According to r2SCAN+rVV10, Ba4AgI2Br [P2/m, No. 10] has a DOS at EF with SOC of 0.51 per eV per atom.
At the r2SCAN level, Ti4Ga3 [P6/mmm, No. 191] shows a shortest Ti–Ti bond length of 2.26 angstrom, a shortest Ga–Ga bond length of 2.54 angstrom and a minimum Ti–Ga interatomic distance of 2.84 angstrom.
At the r2SCAN level, ZrNbSi2 [Pmc21, No. 26] shows a ΔEf of -0.77 eV per atom.
According to r2SCAN+U+rVV10, Mn3CrO8 [R-3m, No. 166] has a valence-band hole effective mass within the ab plane of 1.7 m_0 and a mh* along c of 16 m_0.
According to r2SCAN, LaMnN2 [P1] has a second-order elastic constant C44 of 66.3 GPa, a second-order elastic constant C55 of 63.9 GPa, a second-order elastic constant C66 of 57.4 GPa, a second-order elastic constant C14 of -3.2 GPa, a second-order elastic constant C15 of 2.4 GPa and a second-order elastic constant C16 of 1.4 GPa.
According to r2SCAN, Mo2AlB2 [P4/mbm, No. 127] has a ΔEf of -0.50 eV per atom.
At the r2SCAN level, Sc4RuRh2Sn [R-3m, No. 166] shows a reflectance at 450 nm of 40 %, a reflectance at 550 nm of 36 %, a reflectance at 633 nm of 42 % and a reflectance at 650 nm of 44 %.
According to r2SCAN, Ta4Ni2C [Fd-3m] (remark: metallic, and in good metals electrons carry most of the heat) has a B/G of 2.13, a longitudinal sound velocity of 5.24 km/s, a shear-wave speed cs of 2.82 km/s, an average elastic wave velocity vm of 3.15 km/s, a Debye temperature (ΘD) of 389 K and a κ_min of 1.0 W m-1 K-1.
At the r2SCAN level, LaIrPN [P4/nmm, No. 129] shows a small-sphere absorption in water over the 400–700 nm range of 10 μm²/μm³ and a small-sphere absorption in water over the 700–1350 nm range of 5.6 μm²/μm³.
At the r2SCAN+rVV10 level, Tl3Pu2SnTe6 [C2/m, No. 12] shows a density of states at the Fermi energy of 0.30 per eV per atom.
At the r2SCAN level, CrNi12Al3 [P4/mmm, No. 123] shows a log-log slope of magnetic moment versus volume of 1.97 and a bulk modulus (K) of 201 GPa.
According to r2SCAN+rVV10, beta-silver iodate has an electron effective mass parallel to the layers of 1.4 m_0, a conduction-band density-of-states effective mass of 1.1 m_0, an effective density of states at the conduction band edge at 300 K of 3e+19 cm⁻³, a CB1–CB2 separation of 0.27 eV, a hole effective mass of 5.0 m_0 and an in-plane hole effective mass m*h,∥ of 4.0 m_0.